LiBa2Mg2Al5N8 [P-1]; DFT-HSE06; ΔH_f -1.12 eV atom⁻¹
ErPdGa2 [Cmcm], (010) face; RPBE; E_ads(C) from RPBE 2.30 eV
Sr3Zn2As2S2 [R-3m]; G0W0 with spin-orbit coupling; calculated energy band gap 1.55 eV
UO2Cl2 [Pnma]; DD-RSH-CAM; calculated electronic band gap from the dielectric-dependent range-separated hybrid DD-RSH-CAM 5.28 eV
RaHfN2 [Pbca]; DFT-r2SCAN; bulk modulus K 76 GPa
Ni29Ir2O32 [Cm]; r2SCAN+U; maximum atomic magnetic moment μ_max 1.68 μB; spontaneous magnetization 0.04 T; ferromagnetic stabilization energy relative to the lowest competing magnetic order -96 meV per magnetic atom
ordered In2Te0.5Se2.5 [P2]; r2SCAN+rVV10; total magnetic moment per atom 0.00 Bohr magnetons per atom
LiMg2Al2NbSi2O12 [P21]; DFT-r2SCAN; total magnetic moment per atom 0.00 Bohr magnetons per atom
RbNaBa5Sc4Sn4 [I4mm]; r2SCAN+rVV10; density 4.09 g/cc; E_compound − E_competing phases 56 meV atom⁻¹; atomization energy per atom 3.47 eV atom⁻¹; DOS at the Fermi level 0.51 per eV per atom
NbNF [P4/mmm]; r2SCAN+rVV10; ΔH_f -2.10 eV atom⁻¹
Hg2Zn2Se3S [C2]; HSEsol; ΔH_f -0.59 eV atom⁻¹
YCuO2 [I4/mmm]; r2SCAN+U; bulk modulus K 82 GPa
1T'-TaTe2 [C2/m]; r2SCAN+D4; energy barrier for interlayer sliding 3.18 meV/Å^2; barrier height for layer gliding (at the higher-barrier gap where there are two) 3.18 meV/Å^2
CsZr4O3N3 [P21/m]; DFT-r2SCAN; ΔH_f -2.41 eV atom⁻¹
Ba2PdSe3 [Immm]; DFT-HSE06; volume 30.4 Å³ per atom
Ho2Ni2Pb [Cmmm]; DFT-r2SCAN; volume 20.3 Å³ per atom
CaRhGe3 [Pm-3n]; DFT-r2SCAN; density 6.54 g/cc; E_compound − E_competing phases 32 meV atom⁻¹; atomization energy per atom 4.40 eV atom⁻¹; DOS at the Fermi level 0.29 per eV per atom
YCu2As2 [P-3m1], without spin polarization; r2SCAN+rVV10; ΔH_f -0.73 eV atom⁻¹
Be(NO3)2 [I-42d]; r2SCAN+rVV10; volume 20.6 Å³ per atom
Zr2PbC [P63/mmc]; DFT-r2SCAN; volume 18.7 Å³ per atom
B-V2O5 [C2/c]; r2SCAN+U; density 4.23 g/cc; vs measured: V2O5 (Pmmn): density = 3.36 g/cm³ (293 K)
MgMnTeO6 [P312]; r2SCAN+U; ΔH_f -1.88 eV atom⁻¹
Ba5Ru2O9Cl2 [P63/mmc]; r2SCAN+rVV10; density 5.04 g/cc; E_compound − E_competing phases 14 meV atom⁻¹; atomization energy per atom 5.39 eV atom⁻¹
Y3Zr2Sn3 [P63/mcm], (11-20) face; DFT-r2SCAN; non-dissociative CH4 adsorption energy with the r2SCAN functional -0.39 eV